Calculated properties

According to rev-vdW-DF2, C12H12Cl4N2Ni [P-1] has a calculated smallest direct gap of 0.628 eV. According to HSE, SiGe [#187] (+1.5% equibiaxial strain in (10-10)) has a calculated smallest direct gap of 1.381 eV, an energy relative to the unstrained cell of 5.710 meV/atom and a mean in-plane stress, positive in tension of 2.904 GPa. According to evGW0@r2SCAN, SrLi₂O₂ [#141] has a calculated smallest direct gap of 5.232 eV. According to GW (G0W0@r2SCAN), SnC₂N₂Se₂ [#2] (at 2 gigapascals) has a calculated smallest direct gap of 3.348 eV. At the revM11 level, SrN6 [P21/m] (+0.5% uniaxial strain along [100]) shows a calculated smallest direct gap of 10.35 eV and a median energy of the optical transitions of 12.67 eV. At the PBE0 level, GeClF₃ [#36] (at 4 gigapascals) shows a calculated smallest direct gap of 6.955 eV. According to TASK, PN₂F₅ [#71] has a calculated smallest direct gap of 8.856 eV. According to HSE, Rb₃NbO₄ [#121] has a calculated smallest direct gap of 4.761 eV and a hole mass (harmonic mean over directions) of 3.720 m_e. According to GLLB-SC, Rb2TaNbO6 [Imm2] has a calculated smallest direct gap of 4.732 eV. According to r2SCAN+D3(BJ), Hf₂PtS₆ [#148] (at 2 gigapascals) has a calculated smallest direct gap of 1.672 eV. At the HSE level, Sr₂Cu₂ZrSe₅ [#12] (-1.5% axial strain in the [010] direction) shows a calculated smallest direct gap of 0.804 eV. At the HSEsol level, Tl₂PdF₃I [#38] shows a calculated smallest direct gap of 1.949 eV. At the WC level, Ag4In4S6TeSe [P1] shows a calculated smallest direct gap of 0.162 eV. According to MS0, germanium(IV) sulfide (GeS₂) [#122] (-1% equibiaxial strain in (100)) has a calculated smallest direct gap of 3.438 eV. According to HSE06@PBE, SbInF6 [R-3] has a calculated smallest direct gap of 4.721 eV. At the DD-RSH-CAM level, Al2SeS [P2/m] shows a calculated smallest direct gap of 2.809 eV.